CuAgCdSiSe2Te2 (Aem2) | HSE06 | crystallographic density Dx: 5.565 g cm⁻³ | ⟨dNN⟩: 2.478 angstrom | unit-cell parameter a: 8.501 angstrom | cell length b: 8.611 angstrom | unit-cell parameter c: 11.82 angstrom
Zr2CuAu3 (P4mm) | r2SCAN | crystallographic density Dx: 12.89 g cm⁻³ | ⟨dNN⟩: 2.815 angstrom | unit-cell parameter a: 3.516 angstrom | unit-cell parameter c: 8.721 angstrom | mean distance between the copper site and the 10 closest atoms: 2.847 angstrom
Hf2WNi4Ge4 (Immm) | r2SCAN | crystallographic density Dx: 11.31 g cm⁻³ | ⟨dNN⟩: 2.436 angstrom | unit-cell parameter a: 3.908 angstrom | cell length b: 6.285 angstrom | unit-cell parameter c: 12.74 angstrom | mean distance between the tungsten site and the 6 closest atoms: 2.668 angstrom
LuInS3 (Cmc21) | r2SCAN+D3(BJ) | crystallographic density Dx: 5.168 g cm⁻³ | ⟨dNN⟩: 2.493 angstrom | unit-cell parameter a: 3.967 angstrom | cell length b: 19.39 angstrom | unit-cell parameter c: 6.448 angstrom | mean distance between the lutetium site and the 6 closest atoms: 2.689 angstrom
PuZn2 (Fd-3m) | PBEsol | crystallographic density Dx: 11.66 g cm⁻³ | ⟨dNN⟩: 2.816 angstrom | unit-cell parameter a: 7.531 angstrom | mean distance between the zinc site and the 6 closest atoms: 2.663 angstrom; vs experimental value: density 10.54 g/cm³ (Cu2Mg type, from X-ray cell), a = 7.76 Å (Cu2Mg type, Pu-rich)
Er2CCl2 (P-3m1) | rVV10 | crystallographic density Dx: 6.436 g cm⁻³ | ⟨dNN⟩: 2.614 angstrom | unit-cell parameter a: 3.693 angstrom | unit-cell parameter c: 9.118 angstrom | mean distance between the erbium site and the 6 closest atoms: 2.638 angstrom
FeCo3 (P4/mmm) | PBEsol (remark: not the ground state) | crystallographic density Dx: 9.368 g cm⁻³ | ⟨dNN⟩: 2.430 angstrom | unit-cell parameter a: 3.450 angstrom | unit-cell parameter c: 6.929 angstrom | mean distance between the cobalt site and the 12 closest atoms: 2.443 angstrom
Ga5Al3As8 (R3m), R3m order with 25% unlike pairs | HSE06 | crystallographic density Dx: 4.674 g cm⁻³ | ⟨dNN⟩: 2.456 angstrom | unit-cell parameter a: 4.014 angstrom | unit-cell parameter c: 78.60 angstrom
InB3Al4N8 (R3m) | r2SCAN | crystallographic density Dx: 4.089 g cm⁻³ | ⟨dNN⟩: 1.723 angstrom | unit-cell parameter a: 2.967 angstrom | unit-cell parameter c: 58.67 angstrom | mean distance between the boron site and the 4 closest atoms: 1.724 angstrom
TiPt2S2Se4 (P3m1) | r2SCAN+D3(BJ) | crystallographic density Dx: 7.306 g cm⁻³ | ⟨dNN⟩: 2.474 angstrom | unit-cell parameter a: 3.621 angstrom | unit-cell parameter c: 16.38 angstrom | mean distance between the titanium site and the 6 closest atoms: 2.520 angstrom
PdS2Br6 (P-1) | r2SCAN+D3(BJ) | crystallographic density Dx: 4.181 g cm⁻³ | ⟨dNN⟩: 2.278 angstrom | unit-cell parameter a: 4.374 angstrom | cell length b: 7.202 angstrom | unit-cell parameter c: 8.632 angstrom | mean distance between the sulfur site and the 3 closest atoms: 2.243 angstrom
GaVO4 (I41/a) | r2SCAN (remark: doubtful: a label or description may not fit the structure that was computed) | crystallographic density Dx: 4.300 g cm⁻³ | unit-cell parameter c: 14.64 angstrom
Fe7Pt (Cmmm) | PBEsol | crystallographic density Dx: 10.37 g cm⁻³ | ⟨dNN⟩: 2.408 angstrom | unit-cell parameter a: 2.856 angstrom | cell length b: 4.134 angstrom | unit-cell parameter c: 15.89 angstrom | mean distance between the platinum site and the 8 closest atoms: 2.560 angstrom
Hf2S2SeTe (P21/m) | PBEsol | crystallographic density Dx: 6.774 g cm⁻³ | ⟨dNN⟩: 2.593 angstrom | unit-cell parameter a: 6.567 angstrom | cell length b: 3.683 angstrom | unit-cell parameter c: 12.77 angstrom | conventional-cell β: 94.71 degrees
MoPt2Cu (I4/mmm) | r2SCAN | crystallographic density Dx: 15.88 g cm⁻³ | ⟨dNN⟩: 2.712 angstrom | unit-cell parameter a: 3.835 angstrom | unit-cell parameter c: 7.817 angstrom | mean distance between the platinum site and the 12 closest atoms: 2.729 angstrom
Pb2HgZn2Te5 (R3m) | r2SCAN | crystallographic density Dx: 6.313 g cm⁻³ | ⟨dNN⟩: 2.834 angstrom | unit-cell parameter a: 4.474 angstrom | unit-cell parameter c: 62.98 angstrom | mean distance between the lead site and the 4 closest atoms: 3.152 angstrom